A (112̄0)-oriented surface of HgBeS₂ in #160 (thickness t = 5.6 Å) was studied in r²SCAN, where its electron affinity equals 4.11 eV. Within HISS, a (100)-oriented surface of Al₄GaPSb₄ in #44 (thickness t = 8.5 Å) is found to have an electron affinity of 3.98 eV. A 2D form of PtSnSe₄ in #12 (1L) was studied in HSE06, where its electron affinity equals 4.47 eV. Within r2SCAN+D3(BJ), a (110)-oriented surface of monoclinic hafnia (thickness t = 10.8 Å) is found to have an electron affinity of 1.70 eV. In experiments on HfO2 (phase not stated), the electron affinity is 2.7 eV.